DFT results

With GGA-PBEsol, we obtain for a S-for-Ge substitution (SGe) in zinc-blende GeSi in F-43m (ordered structure, neutral charge state) (remark: rough, as its electronic state depends on the k-points; the force constants are rough) a force constant k of the S–Si stretch (4 nearest Si atoms) of 1.0 eV/Å².